{"compound": "Aurivillius-phase SrBi2Ta2O9", "space_group": "No. 36", "system": "iridium substituting for tantalum (IrTa)", "method": "r²SCAN", "Bader charge of the Ir atom (defect charge +4) [e]": 2.51, "Bader charge of the Ir atom (defect charge +3) [e]": 2.48, "Bader charge of the Ir atom (defect charge +2) [e]": 2.41, "Bader charge of the Ir atom (defect charge +1) [e]": 2.30, "Bader charge of the Ir atom (defect charge 0) [e]": 2.11, "Bader charge of the Ir atom (defect charge -1) [e]": 1.87}
{"compound": "GaAl7N8", "space_group": "No. 8", "system": "iridium substituting for gallium (IrGa), ordered alloy", "method": "r²SCAN", "Bader charge of the Ir atom (defect charge +2) [e]": 1.29, "Bader charge of the Ir atom (defect charge +1) [e]": 1.06, "Bader charge of the Ir atom (defect charge 0) [e]": 0.79, "Bader charge of the Ir atom (defect charge -1) [e]": 0.47, "Bader charge of the Ir atom (defect charge -2) [e]": -0.03, "Bader charge of the Ir atom (defect charge -3) [e]": -0.63}
{"compound": "cubic GaP", "system": "iridium substituting for gallium (IrGa)", "method": "r²SCAN", "Bader charge of the Ir atom (defect charge +2) [e]": -0.13, "Bader charge of the Ir atom (defect charge +1) [e]": -0.15, "Bader charge of the Ir atom (defect charge 0) [e]": -0.21, "Bader charge of the Ir atom (defect charge -1) [e]": -0.28}